Computed values

Compound, Case, Functional, Remark, Result
bare W(110), "HfCl4 adsorbed on a full inhibitor layer of methanethiol (bound by MeSH → CH3S* + ½ H2; 8.1 per nm²), less one molecule per cell,, 1.48 nm² cell, gas at 10 Pa", transition-state theory on r²SCAN+rVV10, not checked against measurements; the reference layer relaxed to a lower form; with estimated vibrations, "log10(θ) at adsorption-desorption equilibrium for the intact molecule, 250 °C, reactions ignored -9.2"
Ni(EtCp)2 adsorbed on Si-terminated NiSi2(111), -, rev-vdW-DF2, this method missed its lab check, "ΔE_ads (negative for stable adsorption) -1.56 eV; ΔEf (vs. Ni(s), CH4(g), H2(g)) 13.56 eV"
a-InGaZnO (In:Ga:Zn = 4:1:1), "O atom (bonded to 1 In, 1 Ga and 2 Zn; 2.82 Å from the defect) at an O vacancy holding one H (charge -1; as H on metal; the missing O was bonded to 2 In, 1 Ga and 1 Zn; nearest metals Zn at 1.8 Å, In at 1.8 Å, Zn at 2.5 Å, In at 2.7 Å and In at 3.5 Å)", HSE06 on r²SCAN geometries, "such values missed their lab check; a learned potential made the glass; it may ionize in a larger cell; metals trap two of the electrons, and in HSE06 such forms are almost never as stable as charge +1", ¹⁷O C_Q 3.56 MHz
Mn substituting for Ni at the (110) twin boundary in MnP-type NiSi, 1.47 solute atoms per nm², DFT-LDA, the functionals differ on the solute's moment, magnetic moment of the Mn solute 0.00 μB
6-atom Ru nanocluster on a single-layer 1T-HfS2 nanosheet, without surface reaction, DFT (PBEsol), "the same calculation in r2SCAN+rVV10 missed its lab check; a larger cell may hold a lower, longer shape; rests on an intact structure that is metastable against reacting with the surface; the flat form isn't level", energy of the heaped or upright form less the flat-lying form 0.00 eV
encounter complex of MoO2F2 and SiCl2 preceding the gas-phase insertion that yields MoO2(SiCl2F)F, total electron spin 0, ωB97X-D3(BJ), -, length of the Mo–F bond that is cleaved in the reaction 1.82 Å; MBO(Mo–F) for the bond broken during the reaction 0.91; d(Mo–Si) for the bond formed by the reaction 3.13 Å; Mayer bond order of the new Mo–Si bond made by the reaction 0.11; d(Si–F) for the bond formed by the reaction 3.84 Å; Mayer bond order of the new Si–F bond made by the reaction 0.00
otherwise hydrogen-saturated 2×1 silicon (001) surface, "band of the bend of SiH bonded to Cl and two Si (mixed with the wag of SiH2 bonded to two Si; the lower in wavenumber of 2 such; one mode per cell) at the reacting site before the step Cl* + H* → HCl(g) (with both atoms from the first of two neighbouring top atoms that aren't dimerised (SiH-Cl and SiH-H); each site atom also has an outer H), cell area 2.4 nm²", r²SCAN+rVV10, -, fraction of the band's vibrational character from the assigned motion 62 %
the reaction SiBrCl* → SiCl* + Br* on Si-terminated NbSi2(10-12), -, harmonic transition-state theory on r²SCAN+rVV10//rev-vdW-DF2, the same calculation in rev-vdW-DF2 missed its lab check on barriers; the saddle has no imaginary mode on a rigid slab; the surface itself rearranges, "log10 of the forward rate constant in s⁻¹ at 200 °C 12.2; log10 of the forward rate constant in s⁻¹ at 300 °C 12.2; log10 of the forward rate constant in s⁻¹ at 400 °C 12.2; log10 kb (s⁻¹ per site, unit coverages) at 300 °C 3.2"
polar orthorhombic (Pca21) HfO2 with Gd on 6.25% of the cation sites and Ta on 6.25% of the cation sites, "zero stress, one Hf28Gd2Ta2O64 SQS supercell, coherent switching path through the t-phase", HSE06 on r²SCAN+rVV10 geometries, not checked against measurements, polarization switching barrier 61.2 meV per formula unit
elementary step Si2* → 2Si* on the Rh(211) surface, -, r²SCAN+rVV10//rev-vdW-DF2, "the same calculation in rev-vdW-DF2 missed its lab check; an adsorbate's atoms are at most weakly bonded to each other; the barrier may be too low, as DFT didn't follow the whole path; the slab's lower magnetic state isn't used", activation barrier relative to the adsorbed reactant 0.65 eV
gaseous BH(NH3), name: amminehydridoboron, ωB97M-V without VV10//ωB97X-D3(BJ), a ground state's spin is unsure, magnitude of the dipole moment 6.26 D
H migration toward the Al-terminated (110) face of Al3Ti from below, "1.4 H atoms/nm², from the most stable subsurface site within 2.15 Å of the surface to the most stable surface site", r²SCAN+rVV10 on rescaled rev-vdW-DF2 geometries, not checked against measurements, overall ΔE‡ (no ZPE correction) 0.26 eV